Task: estimate the DFT (PBEsol) result for an In2Te(110) slab (C2/m) (12.4 Å slab).
Answer: mean nearest-neighbour (NN) spacing 2.960 angstrom, z_max − z_min of the slab's atomic positions 11.25 angstrom and minimum nearest-neighbour distance 2.930 angstrom

Task: estimate the DFT (PBEsol) result for a Ti6ZrGe4(0001) slab (R-3m) (14.0 Å slab).
Answer: surface energy per unit area 1.9 J m-2

Q: What does DFT (PBEsol) give for Se substituting for C in Mo2GaC MAX phase (P63/mmc) (1 in 8)?
A: The average DOS within approximately ±0.4 eV of the Fermi level is 0.562 states/eV per atom.

Q: What does DFT (r2SCAN) give for an ordered In0.5Al0.5P0.5Sb0.5(010) slab (P2_1/m) (9.9 Å slab)?
A: The mean nearest-neighbour (NN) spacing is 2.569 angstrom, the z_max − z_min of the slab's atomic positions is 8.047 angstrom and the minimum nearest-neighbour distance is 2.340 angstrom.

Q: What does hybrid DFT (HSE06) give for LaMg5Sr4 (P4/mmm)?
A: The average DOS within approximately ±0.2 eV of the Fermi level is 0.823 states/eV per atom.

Task: estimate the rVV10 result for a two-dimensional crystal of Ni5SiSe2 (I4/mmm) (thickness 1 layer).
Answer: formation enthalpy -0.3 eV/atom

Q: What does DFT (PBEsol) give for ordered CsTiTe1.5Se0.5 (P1)?
A: The B0 is 13 GPa.

Q: What does DD-r2SCANH give for In substituting for B in Ga3BP4 (Amm2) (1 in 4)?
A: The calculated largest spacing between adjacent energy levels near the Fermi level is 1.912 eV and the calculated ε(lowest unoccupied) − ε(highest occupied) is 1.912 eV.

Task: estimate the PET-OMat-S (machine-learned potential) result for a PdPtFe2(110) slab (P4/mmm) (5.7 Å slab).
Answer: surface energy per unit area 2.0 J m-2

Task: estimate the DFT (r2SCAN) result for a neutral V-on-Cr antisite (site 1 of 2) in Cr2MoVO6 (R3) (40-atom cell, from the pure elements) (remark: doubtful: it includes the strain energy of another functional's geometry).
Answer: defect formation enthalpy ΔHf -0.4 eV

Task: estimate the DFT (PBEsol) result for the (100) surface of Pt4Zn3Ga (I4/mmm) (8.0 Å film).
Answer: average DOS within approximately ±0.2 eV of the Fermi level 0.329 states/eV per atom

Task: estimate the PBEsol+DMFT result for Ni3Ir2 (R-3m).
Answer: largest screened d-shell local moment in the paramagnetic phase 0.244 Bohr magnetons, largest unscreened (instantaneous) d-shell local moment 1.048 Bohr magnetons and quasi-particle mass in units of the bare band mass 1.612

Task: estimate the DFT (PBEsol) result for a beta-SrCN2(10-10) slab (R-3m) (3.4 Å slab).
Answer: surface energy per unit area 0.7 J m-2

Task: estimate the r2SCAN+SOC result for TaMo3 (Fm-3m).
Answer: average DOS within approximately ±0.2 eV of the Fermi level 0.479 states/eV per atom and average Fermi velocity 6.920 10⁵ m/s

Task: estimate the DFT (PBEsol) result for Mn2CoBi3S6 (C2/m).
Answer: B0 86 GPa

Q: What does SevenNet-0+D3(BJ) (machine-learned potential) give for Na5HF4 (C2/m)?
A: The cell volume per atom is 12 Å³ per atom.